Li3OsO4 [C2/c] | r²SCAN | formation enthalpy: -1.79 eV atom⁻¹
PbZr5Te3Se [P3m1] | r²SCAN | formation enthalpy: -0.92 eV atom⁻¹